Relaxed structures from a DFT study of Al(N(CH3)2)I adsorbed on Al/Cu-terminated η2-CuAl(001) (axes b < c < a)

They can include metastable forms and reference structures, such as a clean host or a free molecule. Learned potentials proposed many of the starting structures, and made any amorphous part.

A slab (Al61C2Cu55H6IN), relaxed in rev-vdW-DF2 with the first 80 atoms held:
126
Lattice="11.861 0 0 -5.7262 10.3872 0 0 0 30" pbc="T T F"
Al 3.222 1.439 6
Cu 5.719 1.651 6.026
Al -0.295 3.516 6
Cu 2.202 3.728 6.026
Al 8.048 5.594 6
Cu -1.315 5.806 6.026
Al 4.531 7.671 6
Cu 7.028 7.883 6.026
Al 1.013 9.749 6
Cu 3.511 9.961 6.026
Al 8.217 1.863 6.053
Al 4.699 3.94 6.053
Al 1.182 6.018 6.053
Al -2.335 8.095 6.053
Al 6.008 10.173 6.053
Cu 1.074 1.818 7.314
Cu 9.417 3.895 7.314
Cu 5.9 5.973 7.314
Cu 2.382 8.05 7.314
Cu -1.135 10.128 7.314
Cu 10.333 1.429 7.399
Cu 6.815 3.507 7.399
Cu 3.298 5.584 7.399
Cu -0.219 7.662 7.399
Cu -3.737 9.739 7.399
Al 5.745 1.694 8.638
Al 2.228 3.772 8.638
Al -1.29 5.849 8.638
Al 7.054 7.926 8.638
Al 3.536 10.004 8.638
Al 2.954 0.985 8.86
Al -0.563 3.063 8.86
Al 7.78 5.14 8.86
Al 4.263 7.217 8.86
Al 0.745 9.295 8.86
Al 0.163 0.276 9.083
Al 8.507 2.353 9.083
Al 4.989 4.431 9.083
Al 1.472 6.508 9.083
Al -2.046 8.586 9.083
Cu 7.436 0.541 10.321
Cu 3.919 2.618 10.321
Cu 0.401 4.696 10.321
Cu -3.116 6.773 10.321
Cu 5.227 8.851 10.321
Cu 4.834 0.152 10.406
Cu 1.317 2.229 10.406
Cu -2.201 4.307 10.406
Cu 6.143 6.384 10.406
Cu 2.625 8.462 10.406
Al 9.552 0.107 11.668
Cu 0.189 0.319 11.694
Al 2.686 0.531 11.72
Al 6.035 2.185 11.668
Cu 8.532 2.397 11.694
Al -0.832 2.608 11.72
Al 2.517 4.262 11.668
Cu 5.015 4.474 11.694
Al 7.512 4.686 11.72
Al -1 6.34 11.668
Cu 1.497 6.551 11.694
Al 3.995 6.763 11.72
Al -4.518 8.417 11.668
Cu -2.02 8.629 11.694
Al 0.477 8.841 11.72
Cu 7.404 0.486 12.982
Cu 3.886 2.564 12.982
Cu 0.369 4.641 12.982
Cu -3.148 6.718 12.982
Cu 5.195 8.796 12.982
Cu 4.802 0.097 13.067
Cu 1.284 2.175 13.067
Cu -2.233 4.252 13.067
Cu 6.111 6.33 13.067
Cu 2.593 8.407 13.067
Al 0.214 0.362 14.305
Al 8.557 2.44 14.305
Al 5.04 4.517 14.305
Al 1.523 6.595 14.305
Al -1.995 8.672 14.305
Al 5.794 1.776 14.511
Al 2.264 3.829 14.523
Al -1.253 5.921 14.507
Al 7.091 7.989 14.524
Al 3.551 10.034 14.623
Al 2.99 1.03 14.737
Al -0.541 3.101 14.746
Al 7.806 5.184 14.746
Al 4.309 7.23 14.728
Al 0.731 9.346 14.731
Cu 4.179 3.054 16.147
Cu 6.758 3.355 16.086
Cu 3.206 5.431 16.058
Cu -0.316 7.503 16.06
Cu 5.466 9.275 16.133
Cu -3.832 9.611 16.052
Cu 7.702 0.967 16.156
Cu 10.238 1.312 16.153
Cu 0.645 5.107 16.162
Cu -2.876 7.216 16.155
Al 5.408 5.13 17.115
Al 1.877 7.198 17.133
Al -1.647 9.28 17.123
Cu 3.077 1.138 17.233
Cu 7.839 5.335 17.245
Al -1.567 5.402 17.223
Cu 4.35 7.337 17.219
Cu 0.802 9.424 17.213
Al 0.642 0.943 17.274
Al 5.524 1.292 17.255
Cu -0.483 3.184 17.257
Al 1.989 3.357 17.287
Al 6.811 7.579 17.328
Al 8.801 3.086 17.478
Al 3.264 9.539 17.506
Al 10.08 1.027 18.756
N 8.935 2.454 19.409
H 7.24 1.17 19.476
H -1.334 3.798 19.859
C 7.685 1.994 20.053
H 6.958 2.824 20.113
I 0.342 0.48 20.222
C 9.572 3.463 20.29
H 8.913 4.341 20.409
H 7.886 1.631 21.076
H 9.77 3.027 21.284

A slab (Al61C2Cu55H6IN), relaxed in rev-vdW-DF2 with the first 80 atoms held:
126
Lattice="11.861 0 0 -5.7262 10.3872 0 0 0 30" pbc="T T F"
Al 3.222 1.439 6
Cu 5.719 1.651 6.026
Al -0.295 3.516 6
Cu 2.202 3.728 6.026
Al 8.048 5.594 6
Cu -1.315 5.806 6.026
Al 4.531 7.671 6
Cu 7.028 7.883 6.026
Al 1.013 9.749 6
Cu 3.511 9.961 6.026
Al 8.217 1.863 6.053
Al 4.699 3.94 6.053
Al 1.182 6.018 6.053
Al -2.335 8.095 6.053
Al 6.008 10.173 6.053
Cu 1.074 1.818 7.314
Cu 9.417 3.895 7.314
Cu 5.9 5.973 7.314
Cu 2.382 8.05 7.314
Cu -1.135 10.128 7.314
Cu 10.333 1.429 7.399
Cu 6.815 3.507 7.399
Cu 3.298 5.584 7.399
Cu -0.219 7.662 7.399
Cu -3.737 9.739 7.399
Al 5.745 1.694 8.638
Al 2.228 3.772 8.638
Al -1.29 5.849 8.638
Al 7.054 7.926 8.638
Al 3.536 10.004 8.638
Al 2.954 0.985 8.86
Al -0.563 3.063 8.86
Al 7.78 5.14 8.86
Al 4.263 7.217 8.86
Al 0.745 9.295 8.86
Al 0.163 0.276 9.083
Al 8.507 2.353 9.083
Al 4.989 4.431 9.083
Al 1.472 6.508 9.083
Al -2.046 8.586 9.083
Cu 7.436 0.541 10.321
Cu 3.919 2.618 10.321
Cu 0.401 4.696 10.321
Cu -3.116 6.773 10.321
Cu 5.227 8.851 10.321
Cu 4.834 0.152 10.406
Cu 1.317 2.229 10.406
Cu -2.201 4.307 10.406
Cu 6.143 6.384 10.406
Cu 2.625 8.462 10.406
Al 9.552 0.107 11.668
Cu 0.189 0.319 11.694
Al 2.686 0.531 11.72
Al 6.035 2.185 11.668
Cu 8.532 2.397 11.694
Al -0.832 2.608 11.72
Al 2.517 4.262 11.668
Cu 5.015 4.474 11.694
Al 7.512 4.686 11.72
Al -1 6.34 11.668
Cu 1.497 6.551 11.694
Al 3.995 6.763 11.72
Al -4.518 8.417 11.668
Cu -2.02 8.629 11.694
Al 0.477 8.841 11.72
Cu 7.404 0.486 12.982
Cu 3.886 2.564 12.982
Cu 0.369 4.641 12.982
Cu -3.148 6.718 12.982
Cu 5.195 8.796 12.982
Cu 4.802 0.097 13.067
Cu 1.284 2.175 13.067
Cu -2.233 4.252 13.067
Cu 6.111 6.33 13.067
Cu 2.593 8.407 13.067
Al 0.214 0.362 14.305
Al 8.557 2.44 14.305
Al 5.04 4.517 14.305
Al 1.523 6.595 14.305
Al -1.995 8.672 14.305
Al 5.78 1.759 14.526
Al 7.093 7.989 14.526
Al 3.573 10.065 14.536
Al 2.256 3.807 14.584
Al -1.272 5.892 14.584
Al 3.005 1.006 14.734
Al 7.774 5.194 14.734
Al 4.285 7.261 14.738
Al 0.773 9.335 14.738
Al -0.533 3.113 14.764
Cu 10.249 1.287 16.087
Cu 6.727 3.366 16.056
Cu 0.653 5.122 16.094
Cu 3.18 5.479 16.081
Cu -0.254 7.507 16.081
Cu -3.817 9.593 16.056
Cu 7.699 0.98 16.166
Cu 4.177 3.058 16.172
Cu -2.856 7.212 16.171
Cu 5.484 9.293 16.166
Al 0.607 0.999 17.127
Al 8.925 3.091 17.127
Al 5.396 5.151 17.096
Al -1.611 9.289 17.096
Cu 3.056 1.125 17.232
Cu 7.853 5.297 17.232
Cu 4.349 7.373 17.226
Cu 0.84 9.445 17.226
Al 5.521 1.31 17.304
Cu -0.471 3.218 17.254
Al 6.826 7.545 17.304
Al 3.274 9.56 17.277
Al 2.076 3.396 17.454
Al -1.545 5.535 17.454
Al 1.831 7.116 17.502
Al 0.472 4.815 19.027
N 1.458 6.486 19.36
H 3.337 5.507 19.604
H -0.306 7.658 19.603
C 2.707 6.236 20.132
C 0.636 7.458 20.132
H 3.275 7.174 20.254
H 1.183 8.409 20.253
H 2.461 5.834 21.129
H 0.403 7.05 21.129
I -0.121 3.81 21.309

A slab (Al61C2Cu55H6IN), relaxed in rev-vdW-DF2 with the first 80 atoms held:
126
Lattice="11.861 0 0 -5.7262 10.3872 0 0 0 30" pbc="T T F"
Al 3.222 1.439 6
Cu 5.719 1.651 6.026
Al -0.295 3.516 6
Cu 2.202 3.728 6.026
Al 8.048 5.594 6
Cu -1.315 5.806 6.026
Al 4.531 7.671 6
Cu 7.028 7.883 6.026
Al 1.013 9.749 6
Cu 3.511 9.961 6.026
Al 8.217 1.863 6.053
Al 4.699 3.94 6.053
Al 1.182 6.018 6.053
Al -2.335 8.095 6.053
Al 6.008 10.173 6.053
Cu 1.074 1.818 7.314
Cu 9.417 3.895 7.314
Cu 5.9 5.973 7.314
Cu 2.382 8.05 7.314
Cu -1.135 10.128 7.314
Cu 10.333 1.429 7.399
Cu 6.815 3.507 7.399
Cu 3.298 5.584 7.399
Cu -0.219 7.662 7.399
Cu -3.737 9.739 7.399
Al 5.745 1.694 8.638
Al 2.228 3.772 8.638
Al -1.29 5.849 8.638
Al 7.054 7.926 8.638
Al 3.536 10.004 8.638
Al 2.954 0.985 8.86
Al -0.563 3.063 8.86
Al 7.78 5.14 8.86
Al 4.263 7.217 8.86
Al 0.745 9.295 8.86
Al 0.163 0.276 9.083
Al 8.507 2.353 9.083
Al 4.989 4.431 9.083
Al 1.472 6.508 9.083
Al -2.046 8.586 9.083
Cu 7.436 0.541 10.321
Cu 3.919 2.618 10.321
Cu 0.401 4.696 10.321
Cu -3.116 6.773 10.321
Cu 5.227 8.851 10.321
Cu 4.834 0.152 10.406
Cu 1.317 2.229 10.406
Cu -2.201 4.307 10.406
Cu 6.143 6.384 10.406
Cu 2.625 8.462 10.406
Al 9.552 0.107 11.668
Cu 0.189 0.319 11.694
Al 2.686 0.531 11.72
Al 6.035 2.185 11.668
Cu 8.532 2.397 11.694
Al -0.832 2.608 11.72
Al 2.517 4.262 11.668
Cu 5.015 4.474 11.694
Al 7.512 4.686 11.72
Al -1 6.34 11.668
Cu 1.497 6.551 11.694
Al 3.995 6.763 11.72
Al -4.518 8.417 11.668
Cu -2.02 8.629 11.694
Al 0.477 8.841 11.72
Cu 7.404 0.486 12.982
Cu 3.886 2.564 12.982
Cu 0.369 4.641 12.982
Cu -3.148 6.718 12.982
Cu 5.195 8.796 12.982
Cu 4.802 0.097 13.067
Cu 1.284 2.175 13.067
Cu -2.233 4.252 13.067
Cu 6.111 6.33 13.067
Cu 2.593 8.407 13.067
Al 0.214 0.362 14.305
Al 8.557 2.44 14.305
Al 5.04 4.517 14.305
Al 1.523 6.595 14.305
Al -1.995 8.672 14.305
Al 5.776 1.77 14.539
Al 7.101 8.001 14.539
Al 3.574 10.061 14.535
Al 2.279 3.807 14.565
Al -1.288 5.884 14.601
Al 3.003 1.02 14.742
Al -0.547 3.101 14.72
Al 7.782 5.21 14.752
Al 4.299 7.269 14.755
Al 0.78 9.353 14.757
Cu 10.248 1.29 16.034
Cu 6.745 3.376 16.068
Cu 0.673 5.124 16.099
Cu 3.217 5.451 16.081
Cu -0.298 7.536 16.067
Cu -3.82 9.62 16.087
Cu 7.699 0.998 16.182
Cu 4.174 3.103 16.241
Cu -2.832 7.232 16.212
Cu 5.504 9.319 16.198
Al 0.608 1.064 17.141
Al 8.962 3.107 17.121
Al 5.448 5.181 17.1
Al 1.914 7.273 17.055
Al -1.612 9.344 17.113
Cu 3.04 1.189 17.235
Cu -0.467 3.209 17.182
Cu 4.374 7.399 17.25
Al 5.518 1.34 17.321
Cu 7.922 5.307 17.253
Al 6.848 7.554 17.322
Cu 0.842 9.479 17.264
Al 3.322 9.65 17.327
Al -1.439 5.585 17.547
Al 2.05 3.519 17.553
Al -0.143 4.067 19.352
H 1.966 6.152 19.442
N 1.831 4.024 19.497
H 3.494 5.329 19.849
H 1.912 1.962 20.042
C 2.399 5.298 19.988
H 3.434 2.859 20.293
C 2.335 2.926 20.363
H 2.171 5.428 21.06
H 2.047 3.102 21.412
I -1.155 3.679 21.645
